m-HfO2, Ti-Ba pair (Ti(Hf)–Ba(Hf))
functional: HSE
binding energy (isolated defects minus complex) for E_F at midgap: 0.79 eV
binding energy (isolated defects minus complex) for E_F at the CBM: -0.34 eV